[r²SCAN] Al at the coincidence interface of Ir(111) with Al-terminated α-Al2O3(0001), most stable site, solute coverage 1 atom per 0.77 nm², 3:1 coincidence cell, 30° rotation, Al₂O₃ strained -1.1% and -1.1% (remark: an idealized interface, with no sites tried inside the Al2O3): smallest Al-O spacing around the Al solute = 1.82 angstrom, smallest Al-Ir spacing around the Al solute = 2.46 angstrom, net Bader charge of the Al solute = 2.46 e, Voronoi atomic volume of segregated Al = 9.9 Å³